DFT results

| formula | case | theory | remark | mean H-Ga ICOHP for added hydrogen bonded to 1 Ga [eV] | mean H-Ga bond order (ICOBI) for added H bonded to 1 Ga |
|---|---|---|---|---|---|
| H adsorbed on clean GaAs(110), coverage 1.5 nm⁻² | 1.35 nm^2 surface supercell | r2SCAN+rVV10 | from a provisional projection | -5.86 | 0.91 |